Calculated properties

crystal; symmetry; case; method; remark; result
Pd4GeSi3; R3; As-on-Ge substitution, substitution level 1/4; PET-OMAD-S (machine-learned potential); -; substitution energy 0.46 eV
Zr10Al3Sb3; P-62m; Ge substituting for Al, 1 in 6; vdW-DF; -; density of states within about 0.4 eV of the Fermi level 0.659 states/eV per atom
NbRuCuAl intermetallic; Pmmm; -; optB88-vdW; -; density of states within about 0.4 eV of the Fermi level 0.551 states/eV per atom
TaWN2; P-6m2; (11-20) surface, 7.3 Å film; r²SCAN+SOC; doubtful: it includes the strain energy of another functional's geometry; surface energy 2.38 J/m2
sodium tantalum oxide; Cmcm; (100) slab, 10.8 Å slab; MS2; -; ionization potential 7.18 eV
tin silicide SnSi7; Cmm2; (010) slab, 19.0-Å-thick slab passivated with hydrogen; GGA-PBEsol; -; ionization potential 4.24 eV
beta-cristobalite silicon dioxide; I-42d; H-on-O substitution, substitution level 1/16; r²SCAN; -; substitution energy 7.22 eV
lithium cadmium phosphide Li4CdP2; R-3m; (11-20) slab, 10.9 Å slab; GGA-PBE; doubtful; shortest distance between two atoms 2.361 Å